DFT results

Within GGA-PBE, Bi2TiAlO6 (space group Fm-3m) (at 9 GPa) (remark: doubtful) is found to have a density of electronic states g(E) within roughly 0.2 eV on either side of the Fermi level of 0.343 states/eV per atom.
orthorhombic N2TaW (space group Imm2) was studied in PET-MAD-S 1.6 (machine-learned potential), where its volume equals 10.4 Å3/atom.
trigonal As2In3Sb (space group P3m1) was studied in r²SCAN, where its volume equals 30.7 Å3/atom.
Within r2SCAN+D3(BJ), monoclinic H4MgO4Zn (space group P2/m) (remark: doubtful: it includes the strain energy of another functional's geometry) is found to have a ΔE_f of -1.61 eV/atom.
tetragonal O8PVY2 (space group I-4m2) (biaxially strained by -3% in the (001) plane, cell otherwise fixed) was studied in B3LYP, where its calculated band gap equals 4.95 eV.
Within r2SCAN+rVV10, trigonal C3PbSi3Sn (space group P3m1) is found to have an a-axis length of 3.121 Å, a unit-cell parameter c of 14.30 Å, a mass density of 6.141 g/cm³, a ⟨d_NN⟩ of 2.052 Å, a minimum first-shell distance around C of 1.894 Å and a maximum first-shell C–neighbour separation r_max of 1.910 Å.
Within HSE06@PBE, monoclinic ordered Hg0.5Zn0.5S (space group Cm) is found to have a calculated direct band gap of 1.459 eV.
Zn3S2Se (space group P3m1) (at 3 GPa) was studied in SevenNet-0 (machine-learned potential), where its volume equals 20.5 Å3/atom.